First-principles data

Crystal  Space group  Case  Theory  Remark  Lowest optical phonon at the zone centre (negative if imaginary) [cm⁻¹]
tellurium  No. 152  +3% shear, axes [0001] and [11̄00]  GGA-PBEsol  doubtful: it relaxed to a cell whose proportions differ from the given one's by over 8%  80.53
BaClBr  R-3m  -  optB88-vdW  -  44.95
Pb₃MgSe₂Te₂  No. 160  -  r²SCAN  -  35.54
SnGe₈Pb₃  No. 25  -  GGA-PBEsol  -  10.36
CdZn₃Se₂Te₂  No. 6  biaxial ε∥ = -3.6%, (010) plane  r²SCAN  -  36.90
lanthanum aluminate  No. 74  -  PET-OMat-S (machine-learned potential)  -  32.01
InAlGa2As4  Amm2  -  PET-OMAD-S (machine-learned potential)  -  39.65
Sn2Ge5Si  P3m1  +3% uniaxial strain along [0001]  optPBE-vdW  -  42.49